Computed values

With PBEsol, we obtain for adsorbed atomic N on the (111) surface of Cu in Fm-3m (unreconstructed, with the B step (close-packed, with a triangular microfacet), on the vicinal (332) surface with terraces 11.7 Å wide, one N per 7.6 Å of step, with N in the terrace's middle, in an hcp hollow, bonded to 3 Cu of the terrace) (remark: not checked against measurements) an energy relative to the most stable terrace site of 0.09 eV.
Calculations on adsorbed atomic H on the (0001) surface of Ru in P63/mmc (unreconstructed, with the A step (close-packed, with a square microfacet), on the vicinal (01-19) surface with terraces 10.5 Å wide on average, between A and B steps in turn, one H per 8.1 Å of step, with H in the terrace's middle, in an hcp hollow, bonded to 3 Ru of the terrace) with RPBE on rescaled PBEsol geometries (remark: not checked against measurements) yield an energy relative to the most stable terrace site of 0.08 eV.